SnVO2 [R-3m] by r2SCAN => shear modulus 55 GPa, Young's modulus 144 GPa
Ti₈N₇ [C2/m] by r2SCAN => shear modulus 170 GPa, Young's modulus 419 GPa
IrRhGe₂ [Pmn2₁] by LDA => shear modulus 65 GPa, Young's modulus 175 GPa
Ni₃Co₂Te [P6₃/m] by r2SCAN => shear modulus 53 GPa, Young's modulus 137 GPa
Be₅Cd₂Mg₃Te₁₀ [P1] by r2SCAN+rVV10 => shear modulus 23 GPa, Young's modulus 59 GPa
PtSc₂As [Cmcm] by r2SCAN => shear modulus 32 GPa, Young's modulus 88 GPa
Ta₄CN₃ [P6̄m2] by r2SCAN => shear modulus 232 GPa, Young's modulus 567 GPa
Nb6AsS7 [P-6] by r2SCAN => shear modulus 54 GPa, Young's modulus 137 GPa
Sc₈BaAs₂Se₈ [P2/m] by r2SCAN => shear modulus 39 GPa, Young's modulus 97 GPa
CsTaF₆ (cesium hexafluorotantalate) [R3̄] by r2SCAN => shear modulus 7 GPa, Young's modulus 18 GPa
In₂Ca₈O₁₁ [C2/m] by r2SCAN => shear modulus 68 GPa, Young's modulus 172 GPa
NiZn₂O₄ [P4₁22] by r2SCAN+U => shear modulus 71 GPa, Young's modulus 188 GPa
Pd2CuAg [Fm-3m] by r2SCAN => shear modulus 27 GPa, Young's modulus 78 GPa
InMg₂NaTe₄ [Pmn2₁] by r2SCAN+rVV10 => shear modulus 9 GPa, Young's modulus 24 GPa
chalcopyrite silver aluminum selenide by r2SCAN => shear modulus 18 GPa, Young's modulus 48 GPa
Ga₁₃Co₃K₂ [Pmma] by r2SCAN+rVV10 => shear modulus 39 GPa, Young's modulus 95 GPa